Compound  Symmetry  Theory  Energy of formation [eV per atom]
Cs2KIrCl6  Fm-3m  r2SCAN+rVV10  -1.76
monoclinic As3O9Sc  Cc  DFT-r2SCAN  -1.77